Computed values

With LAK on r²SCAN geometries, we obtain for an O atom (bonded to 1 In and 2 Ga; 3.76 Å from the defect) at an O vacancy holding one H (charge -1; as H on metal; the missing O was bonded to 3 In and 1 Zn; nearest metals Zn at 1.6 Å, In at 1.9 Å, In at 2.4 Å, In at 2.4 Å and Ga at 3.5 Å) in InGaZnO₄ (amorphous) (remark: such values missed their lab check; a learned potential made the glass; metals trap two of the electrons, and in HSE06 such forms are almost never as stable as charge +1) a quadrupole coupling C_Q of ¹⁷O of 3.67 MHz.